- Ir1 Mg1 Si1 Zn1 [P-3m1]: r2SCAN meta-GGA 450 nm reflectance 42 %, 550 nm reflectance 43 %, 633 nm reflectance 43 %, 650 nm reflectance 44 %
- Cu1 O1 [C2/m]: r2SCAN meta-GGA formation energy from the elements -0.67 eV per atom [experiment: Cu1 O1 (monoclinic, C2/c): formation enthalpy -157.3 kJ/mol]
- Eu1 Mg1 Si1 [Pnma]: r2SCAN meta-GGA density of states at the Fermi level 0.43 per eV per atom
- Ba2CuAg [Amm2]: r2SCAN meta-GGA first-neighbor distance r(Cu–Ag) 2.76 angstrom, first-neighbor distance r(Ba–Cu) 3.35 angstrom, first-neighbor distance r(Ba–Ag) 3.37 angstrom
- Br6 Cs2 Ga1 V1 [Fm-3m]: r²SCAN+U+rVV10 shifted to the HSE06 gap RI (long-wavelength limit) 2.12, high-frequency dielectric constant 4.51, refractive index at 589 nm 2.34, E$_{onset}$ (direct absorption, α = 1/μm) 2.76 eV, calculated absorption edge offset above E$_{g}$ 1.05 eV, E$_{onset}$ (direct absorption, α = 10/μm) 2.88 eV
- Se3 Si1 Te4 Y8 [R-3m]: r²SCAN+rVV10 ⟨ε$_{2}$^inter⟩ (800–2500 nm) 16
- Pt1 Zn1 Zr2 [Amm2]: r2SCAN meta-GGA interband contribution to ε$_{2}$ at 0.5 eV 48, interband contribution to ε$_{2}$ at 0.75 eV 57, interband contribution to ε$_{2}$ at 1 eV 37, interband contribution to ε$_{2}$ at 1.25 eV 32, interband contribution to ε$_{2}$ at 1.5 eV 28, interband contribution to ε$_{2}$ at 2 eV 21
- Al1 In1 [P2$_{1}$/m]: r2SCAN meta-GGA interband contribution to ε$_{2}$ at 3 eV 3.6, interband contribution to ε$_{2}$ at 5 eV 0.89
- C$_{17}$H$_{14}$O$_{6}$ [P-1]: r²SCAN+rVV10 hole effective mass along the b axis 5.0 m_0
- LaAu4Si2 [Cmmm]: r2SCAN meta-GGA real part ε$_{1}$ of the complex permittivity for 633 nm light -2.1, ε″(633 nm) 15
- ScMg3Zn8 [R3m]: r2SCAN meta-GGA energy width ΔE of the hyperbolic window 0.00 eV, ⟨ε$_{2}$^inter⟩ (800–2500 nm) 70
- Cu1 Rh1 Ti1 [C2/c]: r2SCAN meta-GGA average Bader charge of Ti 1.46 e, average Bader charge of Rh -1.12 e, average Bader charge of Cu -0.34 e
- CrTiSnO6 [P42nm]: HSE06 hybrid DFT largest unsigned sphere-projected magnetic moment among chromium sites 1.74 Bohr magnetons
- Cu2 In1 Mg2 [C2/m]: r2SCAN meta-GGA density of states at the Fermi level 0.27 per eV per atom
- Al1 Ga2 Zn4 [R-3m]: r2SCAN meta-GGA average Bader charge of Zn -0.08 e, average Bader charge of Ga -0.02 e, average Bader charge of Al 0.37 e
- La2Pd2Sb [P4/mbm]: r2SCAN meta-GGA Sb 5s orbital occupancy per atom 1.6, DOS-weighted average of E − E$_{F}$ over occupied Sb 5s states -9.48 eV, Sb 5p orbital occupancy per atom 3.6, DOS-weighted average of E − E$_{F}$ over occupied Sb 5p states -2.67 eV